Calculated properties

Within HSE06 hybrid DFT, cubic Al1 Ni1 Ru1 Ti1 (F4̄3m, no. 216) (at the lattice parameters of HfRuNiAl) is found to have a calculated bandgap energy of 0.00 eV.